When MnCd3S2Se2 (space group No. 12) is calculated with HSE06, the maximum spin magnetic moment on a single atom is 4.476 μB.